DFT results

We ran r2SCAN with HSE06's shift on amorphous Se₀.₅₆Ge₀.₄₄ (remark: a learned potential made the glass) and found that its n (λ = 1550 nm) is 3.069.
We ran r2SCAN with HSE06's shift on amorphous Ge₀.₃₄Sb₀.₃₄Se₀.₃₂ (remark: a learned potential made the glass) and found that its n (λ = 1550 nm) is 4.799.
We ran r2SCAN with HSE06's shift on amorphous As22Sb21Ge20Te37 (remark: a learned potential made the glass) and found that its n (λ = 1550 nm) is 4.805.
We ran r2SCAN with HSE06's shift on amorphous Se₀.₆₁Sb₀.₂₇Si₀.₁₂ (remark: a learned potential made the glass) and found that its n (λ = 1550 nm) is 2.837.
When amorphous Ge42Te58 is calculated with r2SCAN with HSE06's shift (remark: a learned potential made the glass), the n (λ = 1550 nm) is 4.822.
When amorphous Te₀.₆₆Ge₀.₃₄ is calculated with r2SCAN with HSE06's shift (remark: a learned potential made the glass), the n (λ = 1550 nm) is 4.679.
When amorphous Te₀.₅₁As₀.₂₆Si₀.₂₃ is calculated with r2SCAN with HSE06's shift (remark: a learned potential made the glass), the n (λ = 1550 nm) is 3.404.
We ran r2SCAN with HSE06's shift on amorphous Sb31Ge28Te26Se15 (remark: a learned potential made the glass) and found that its n (λ = 1550 nm) is 4.995.